Task: estimate the r²SCAN+D3(BJ) result for Mg4CdSSe4 [No. 44].
Answer: CBM effective mass 0.22 m0

Task: estimate the r2SCAN result for K4ZnSb2 [No. 166].
Answer: CBM effective mass 0.25 m0

Q: What does PBEsol give for Na2AuH5 [No. 107]?
A: The CBM effective mass is 0.45 m0.

Task: estimate the rVV10 result for ZrSe2Br2 [No. 12].
Answer: CBM effective mass 0.54 m0

Q: What does revTPSS give for In5AlP6 [No. 115]?
A: The CBM effective mass is 0.09 m0.

Task: estimate the optPBE-vdW result for GaNbO4 [No. 82].
Answer: CBM effective mass 1.53 m0

Task: estimate the PBEsol result for AgLa2C3O9F [P-6m2] (remark: doubtful: two programs disagree under PBEsol).
Answer: CBM effective mass 0.80 m0

Task: estimate the OFR2 result for Ca4HgO5 [I4/m].
Answer: CBM effective mass 0.41 m0

Task: estimate the LDA result for Hf2PtSe6 [R-3].
Answer: CBM effective mass 0.51 m0

Q: What does PBEsol give for Al6As5N [No. 157]?
A: The CBM effective mass is 0.14 m0.

Task: estimate the PBEsol result for KNaZn2P2 [No. 164].
Answer: CBM effective mass 0.14 m0

Q: What does r2SCAN give for Ag2GaBSeS3 [No. 1]?
A: The CBM effective mass is 0.20 m0.

Task: estimate the r2SCAN result for SrBe2P2 [I4/mmm].
Answer: CBM effective mass 0.60 m0

Task: estimate the r²SCAN+D4 result for Cs3Br2Cl [No. 63].
Answer: CBM effective mass 0.40 m0

Q: What does r²SCAN+D3(BJ) give for NaLuAs2O7 [C2]?
A: The CBM effective mass is 0.47 m0.

Q: What does PBEsol give for Na5PS [No. 123]?
A: The CBM effective mass is 0.13 m0.

Task: estimate the PBEsol result for RbKZnO2 [No. 107].
Answer: CBM effective mass 0.56 m0

Q: What does r2SCAN give for Tl2MgSiS4 [I-42m]?
A: The CBM effective mass is 0.30 m0.

Task: estimate the r²SCAN-L result for Hf3TeSe8 [No. 166].
Answer: CBM effective mass 0.51 m0

Q: What does r2SCAN give for Sc6AlN7 [No. 148]?
A: The CBM effective mass is 0.28 m0.

Q: What does AM05 give for Rb2PdF2I2 [No. 25]?
A: The CBM effective mass is 0.87 m0.

Task: estimate the r2SCAN result for SrZrSO6 [No. 149].
Answer: CBM effective mass 0.62 m0

Task: estimate the PBEsol result for Rb2CsKAg4Te4 [No. 12].
Answer: CBM effective mass 0.06 m0

Q: What does LDA give for KGaC2O6 [No. 148]?
A: The CBM effective mass is 1.14 m0.

Task: estimate the rMGGAC result for BeHg2STe2 [No. 156].
Answer: CBM effective mass 0.13 m0

Task: estimate the rVV10 result for Sn3PtS4Se2Te2 [No. 1] (remark: doubtful).
Answer: CBM effective mass 0.58 m0

Task: estimate the LDA result for K2CdZrO4 [No. 82].
Answer: CBM effective mass 0.57 m0

Task: estimate the r²SCAN+D3(BJ) result for GaAsSe4 [No. 112].
Answer: CBM effective mass 0.74 m0

Q: What does AK13 give for Ba2GaVO6 [No. 225]?
A: The CBM effective mass is 2.22 m0.

Task: estimate the r2SCAN result for InGa2P2As [No. 119].
Answer: CBM effective mass 0.09 m0

Task: estimate the HSE06 result for AgGa2AsTe2 [No. 119].
Answer: CBM effective mass 0.06 m0

Q: What does vdW-DF-cx give for LaYTl2Te3S [No. 6] (remark: doubtful)?
A: The CBM effective mass is 0.74 m0.